First-principles data

formula & space group & case & theory & remark & result \\
\hline
rhombohedral In$_7$GaAs$_5$Sb$_3$ & No. 160 & - & PET-MAD-S 1.6 (machine-learned potential) & without LO-TO splitting & top zone-centre optical mode 244 cm-1 \\
rhombohedral ScAsO$_3$ & No. 160 & - & PBEsol & - & calculated E$_g$ 3.96 eV \\
triclinic Sc$_2$Al$_3$SiGe & No. 2 & ordering with P$\bar{1}$ symmetry, 0% of pairs unlike & LDA & doubtful: it includes the strain energy of another functional's geometry & formation energy from the elements -0.56 eV per atom \\
trigonal Sn$_2$MoSe$_2$Te$_4$ & No. 156 & - & r2SCAN+rVV10 & - & formation energy from the elements -0.08 eV per atom \\
hexagonal PtNi$_3$Si$_2$ & No. 187 & at 4.5 GPa & HSE06 & - & calculated E$_g$ 0.00 eV \\
monoclinic Zn$_2$Ga$_2$N$_2$SO & No. 6 & - & SevenNet-l3i5 (machine-learned potential) & - & formation energy from the elements -0.64 eV per atom \\
Cd$_2$SSe & - & isolated sheet & r2SCAN & doubtful & ionization potential (IP) 4.96 eV \\
Rb3RhO4 & I4/mmm & -3% uniaxial strain along [100] & HSE06 & - & calculated E$_g$ 1.08 eV \\
rhombohedral Sc$_4$AuAg$_2$Cd & No. 166 & - & PET-OMAD-S (machine-learned potential) & - & lowest optical phonon frequency at Γ (imaginary shown as negative) 41.52 cm-1 \\
YPd2Al3 & P6/mmm & lattice parameters set to UPd2Al3 values & PET-OMat-S (machine-learned potential) & - & C44 59.94 GPa; Poisson's ratio (Voigt–Reuss–Hill average) 0.277; longitudinal wave speed c$_L$ in a polycrystal 5.677 km/s; v$_t$ (polycrystal) 3.155 km/s; elastic-constant Debye temperature T$_D$ 401.6 K \\
orthorhombic Nb$_2$B$_3$ & No. 63 & - & PBEsol & - & formation energy from the elements -0.84 eV per atom \\
orthorhombic LaTiNO$_2$ & No. 51 & - & r2SCAN & - & volume 12.3 Å3/atom \\
Nb3Fe & P4/mmm & - & PBEsol & - & D(E) averaged from about 0.2 eV below to about 0.2 eV above E$_F$ 0.749 states/eV per atom; average band velocity magnitude at E$_F$ 4.387 10⁵ m/s; spin polarisation of the electronic states near the Fermi level 17.42 %; maximum atom-resolved spin moment 0.601 μ_B \\
tetragonal Nb$_2$FeZn & No. 123 & - & PBEsol & - & ρ 8.692 g cm⁻³; average distance from each atom to its closest neighbor 2.653 angstrom; a 2.856 angstrom; unit-cell edge length c 7.193 angstrom; average distance from the Nb site to its 13 nearest neighbors 2.796 angstrom \\
triclinic C$_9$H$_5$N & No. 2 & at 2 GPa & non-SCC DFTB+LJ (tight binding) & doubtful & hole conductivity effective mass (directional harmonic mean) 6.744 m₀ \\
cubic Mo$_3$Rh & No. 223 & - & vdW-DF3-opt1 & - & D(E) averaged from about 0.2 eV below to about 0.2 eV above E$_F$ 1.365 states/eV per atom \\